HSE06 ΔSCF on r²SCAN+rVV10 geometries run on hydroxylated hexagonal La2O3(0001), with 10.0 OH per nm², O atom (in C2H3O2; bonded to C, and to La of the surface; accepting an H bond from O) of the adsorbed product of the step OH* + AcOH → OAc* + H2O, coverage 0.83 per nm² (remark: not checked against measurements; one of several forms of this termination; the surface is metastable, as it has a lower form; the product may have lower forms; a little less sure, as it converged slowly) finished: core-level O 1s binding-energy shift (relative to O bonded to C in gaseous AcOH) = -2.50 eV
rev-vdW-DF2 run on Ru(0001), with a quarter layer of O in hcp hollows (2×2), band of the C-H stretch of CH3 bonded to N (the higher in wavenumber of 2 such; one mode per cell) at the reacting site after the step SiMe3(NMe2) → SiMe3* + NMe2*, 1.0 nm² per periodic cell (remark: the product may have lower forms) finished: mean length of the stretching bonds = 1.107 Å
rev-vdW-DF2 on r²SCAN+rVV10 geometries run on BPSG oxide with atomic ratios B/Si = 3/14 and P/Si = 2/14 (simulation cell Si28B6P4O75), reaction Si-O + HBr → Si-Br + H-O of one molecule with one Si-O bond, for one representative 1.61 Å Si–O bond, attacked Si coordinated by 4 O, leaving O by 2 Si, Si–O–Si angle 150° (remark: the same calculation in r2SCAN+rVV10 missed its lab check on reaction energies; the glass is a bond-switching model) finished: reaction energy (from the free gas and the empty glass, negative if favourable) = 1.21 eV
PBEsol on HSE06 geometries run on disilicon dinitride oxide in Cmc2_1, vanadium-for-Si substitution, charge 0, spin 1/2, about C1 symmetry, nucleus: Si with 1 O at 1.62 Å and 3 N at 1.71 to 1.73 Å, 2.97 Å from the atom with the most spin (remark: the isotropic part lacks core polarization) finished: isotropic ²⁹Si hyperfine coupling a = -21.3 MHz, axial ²⁹Si hyperfine coupling b (A∥ = a + 2b) = -1.35 MHz